{"formula": "gas-phase dissociative electron attachment e⁻ + ScCl2(OSiMe3) → ScCl(OSiMe3) + Cl⁻", "xc": "r2SCAN-D4//ωB97X-D3(BJ)", "remark": "not checked against measurements", "thermochemical threshold energy at 0 K [eV]": 1.73}
{"formula": "gas-phase dissociative electron attachment e⁻ + YH(tBu)2 → Y(tBu)2⁻ (rearranged) + H", "xc": "ωB97M-V//ωB97X-D3(BJ)", "remark": "not checked against measurements", "thermochemical threshold energy at 0 K [eV]": 2.33}
{"formula": "gas-phase dissociative ionization e⁻ + SnCl(NMe2) → SnCl + NMe2⁺ (rearranged) + 2 e⁻", "xc": "PBE0-D3(BJ)//ωB97X-D3(BJ)", "remark": "not checked against measurements", "thermochemical threshold energy at 0 K [eV]": 8.56}
{"formula": "the gas-phase dissociative ionization e⁻ + Ti(NMe2)3(SMe) → Ti(NMe2)2(SMe) + NMe2⁺ (rearranged) + 2 e⁻", "xc": "ωB97M-V//ωB97X-D3(BJ)", "remark": "not checked against measurements", "thermochemical threshold energy at 0 K [eV]": 9.02}
{"formula": "the gas-phase ion-pair formation e⁻ + CoH(cod) → Co(cod)⁺ + H⁻ + e⁻", "case": "cod: 1,5-cyclooctadiene", "xc": "B2GP-PLYP-D3(BJ)//ωB97X-D3(BJ)", "remark": "not checked against measurements; a ground state's spin is unsure; spin-contaminated; an electronic state is unsure", "thermochemical threshold energy at 0 K [eV]": 6.66}
{"formula": "the gas-phase dissociative electron attachment e⁻ + Sc(OH)(OEt)2 → Sc(OEt)2 + OH⁻", "xc": "CCSD(T)//ωB97X-D3(BJ)", "remark": "not checked against measurements", "thermochemical threshold energy at 0 K [eV]": 3.71}
{"formula": "the gas-phase dissociative electron attachment e⁻ + Ru(NMe2)2 → Ru(NMe2) + NMe2⁻", "xc": "CCSD(T)//ωB97X-D3(BJ)", "remark": "not checked against measurements", "thermochemical threshold energy at 0 K [eV]": 2.59}
{"formula": "gas-phase ion-pair formation e⁻ + Mg(OiPr)2 → Mg(OiPr)⁻ + OiPr⁺ (rearranged) + e⁻", "xc": "ωB97M-V//ωB97X-D3(BJ)", "remark": "not checked against measurements", "thermochemical threshold energy at 0 K [eV]": 8.39}